{"compound": "α-Al2O3", "space_group": "R-3c", "system": "N on O's site next to Zr on Al's site, in its lowest form at each charge", "method": "r²SCAN", "remark": "not checked against measurements", "P_min (q = 0), lowest principal value of the elastic dipole tensor Pij (P > 0 for expansion) [eV]": 16.3, "P2 (q = 0), elastic dipole tensor eigenvalue with P1 ≤ P2 ≤ P3 (positive for expansion) [eV]": 21.1, "largest principal value of the elastic dipole tensor in charge state 0 (positive for lattice expansion) [eV]": 21.9}
{"compound": "hexagonal La2O3", "space_group": "P-3m1", "system": "Y on La's site next to a vacancy of O, in its lowest form at each charge", "method": "r²SCAN", "remark": "not checked against measurements", "P_min (q = 0), lowest principal value of the elastic dipole tensor Pij (P > 0 for expansion) [eV]": -1.1, "P2 (q = 0), elastic dipole tensor eigenvalue with P1 ≤ P2 ≤ P3 (positive for expansion) [eV]": -0.6, "largest principal value of the elastic dipole tensor in charge state 0 (positive for lattice expansion) [eV]": 0.1}
{"compound": "3C-silicon carbide", "system": "Te_Si-V_Si pair, most stable configuration on the diffusion path", "method": "PBEsol", "remark": "depends on the cell's size; not checked against measurements", "P_min (q = 0), lowest principal value of the elastic dipole tensor Pij (P > 0 for expansion) [eV]": -27.1, "P2 (q = 0), elastic dipole tensor eigenvalue with P1 ≤ P2 ≤ P3 (positive for expansion) [eV]": 5.1, "largest principal value of the elastic dipole tensor in charge state 0 (positive for lattice expansion) [eV]": 11.6}
{"compound": "cubic carbon", "space_group": "Fd3̄m", "system": "B_C-Be_C pair, lowest-energy structure taken separately for each charge", "method": "DD-r2SCAN", "remark": "the pair may not be bound", "minimum eigenvalue of the elastic dipole tensor P(q = -2), electron chemical potential at the VBM (positive for a defect that expands the host) [eV]": 10.5, "median eigenvalue of Pij for q = -2 and EF = Ev (positive = lattice expansion) [eV]": 20.7, "largest principal value of the elastic dipole tensor in charge state -2 with the Fermi level at the VBM (positive for lattice expansion) [eV]": 20.7}
{"compound": "alpha-quartz SiO2", "space_group": "P3221", "system": "Ge on Si's site next to interstitial H, in its lowest form at each charge", "method": "DD-r2SCAN", "remark": "not checked against measurements", "minimum eigenvalue of the elastic dipole tensor P(q = +1), electron chemical potential at the VBM (positive for a defect that expands the host) [eV]": -1.4, "median eigenvalue of Pij for q = +1 and EF = Ev (positive = lattice expansion) [eV]": 0.7, "largest principal value of the elastic dipole tensor in charge state +1 with the Fermi level at the VBM (positive for lattice expansion) [eV]": 1.4}
{"compound": "diamond cubic silicon", "space_group": "Fd3̄m", "system": "complex formed by substitutional Au and interstitial vanadium, lowest-energy structure taken separately for each charge", "method": "r²SCAN", "remark": "the spin is unsure", "P_min (q = 0), lowest principal value of the elastic dipole tensor Pij (P > 0 for expansion) [eV]": 4.4, "P2 (q = 0), elastic dipole tensor eigenvalue with P1 ≤ P2 ≤ P3 (positive for expansion) [eV]": 4.4, "largest principal value of the elastic dipole tensor in charge state 0 (positive for lattice expansion) [eV]": 7.1}
{"compound": "zinc-blende indium phosphide", "system": "Hfᵢ, most stable configuration on the diffusion path", "method": "HSE06", "remark": "the same calculation in r2SCAN missed its lab check", "minimum eigenvalue of the elastic dipole tensor P(q = +2), electron chemical potential at the VBM (positive for a defect that expands the host) [eV]": 10.0, "median eigenvalue of Pij for q = +2 and EF = Ev (positive = lattice expansion) [eV]": 13.1, "largest principal value of the elastic dipole tensor in charge state +2 with the Fermi level at the VBM (positive for lattice expansion) [eV]": 15.2}
{"compound": "tetragonal zirconium silicate", "space_group": "I4₁/amd", "system": "Ruᵢ, most stable configuration on the diffusion path", "method": "HSE06", "remark": "a rival form or path lies close; the supercell may bias an open shell's anisotropy; not checked against measurements", "minimum eigenvalue of the elastic dipole tensor P(q = +1), electron chemical potential at the VBM (positive for a defect that expands the host) [eV]": 7.1, "median eigenvalue of Pij for q = +1 and EF = Ev (positive = lattice expansion) [eV]": 12.5, "largest principal value of the elastic dipole tensor in charge state +1 with the Fermi level at the VBM (positive for lattice expansion) [eV]": 17.6}
{"compound": "HZO", "space_group": "Pc", "system": "La_Zr-Ta_Hf pair, ordered alloy, lowest-energy configuration for each charge state", "method": "HSE06", "remark": "the supercell may bias an open shell's anisotropy; not checked against measurements", "minimum eigenvalue of the elastic dipole tensor P(q = -1), electron chemical potential at the VBM (positive for a defect that expands the host) [eV]": 10.8, "median eigenvalue of Pij for q = -1 and EF = Ev (positive = lattice expansion) [eV]": 17.0, "largest principal value of the elastic dipole tensor in charge state -1 with the Fermi level at the VBM (positive for lattice expansion) [eV]": 22.1}
{"compound": "monoclinic hafnia", "space_group": "P2₁/c", "system": "Sr_Hf-W_Hf pair, lowest-energy structure taken separately for each charge", "method": "r²SCAN", "remark": "not checked against measurements", "P_min (q = 0), lowest principal value of the elastic dipole tensor Pij (P > 0 for expansion) [eV]": 4.9, "P2 (q = 0), elastic dipole tensor eigenvalue with P1 ≤ P2 ≤ P3 (positive for expansion) [eV]": 12.4, "largest principal value of the elastic dipole tensor in charge state 0 (positive for lattice expansion) [eV]": 15.1}
{"compound": "wurtzite aluminum nitride", "system": "Mg_Al-S_N pair, lowest-energy structure taken separately for each charge", "method": "r²SCAN", "remark": "not checked against measurements", "minimum eigenvalue of the elastic dipole tensor P(q = +1), electron chemical potential at the VBM (positive for a defect that expands the host) [eV]": 18.5, "median eigenvalue of Pij for q = +1 and EF = Ev (positive = lattice expansion) [eV]": 22.1, "largest principal value of the elastic dipole tensor in charge state +1 with the Fermi level at the VBM (positive for lattice expansion) [eV]": 23.6}
{"compound": "zinc-blende GaP", "space_group": "F-43m", "system": "Zn on Ga's site next to a vacancy of P, in its lowest form at each charge", "method": "DD-r2SCAN", "remark": "not checked against measurements", "P_min (q = 0), lowest principal value of the elastic dipole tensor Pij (P > 0 for expansion) [eV]": -10.3, "P2 (q = 0), elastic dipole tensor eigenvalue with P1 ≤ P2 ≤ P3 (positive for expansion) [eV]": -2.5, "largest principal value of the elastic dipole tensor in charge state 0 (positive for lattice expansion) [eV]": -1.6}